Simulation summary

We ran PBEsol on Sr2Cu2HfSe5 (space group C2/m, #12) (remark: without LO-TO splitting) and found that its top optical phonon is 215 cm-1.

We ran PET-OMat-S (machine-learned potential) on BaSn2Te3 (space group C2/c, #15) (remark: without LO-TO splitting) and found that its top optical phonon is 124 cm-1.